First-principles data

| compound | space group | case | method | remark | result |
|---|---|---|---|---|---|
| ordered Mg0.5Zn0.5O | R-3m, No. 166 | - | PBE+D3(BJ) | doubtful: it includes the strain energy of another functional's geometry | enthalpy of formation -2.1 eV/atom |
| H4Li2Pd | I4/mmm, No. 139 | (001)-plane biaxial strain: -3% | MACE-MPA-0 (machine-learned potential) | - | mean atomic volume 9 A^3/atom |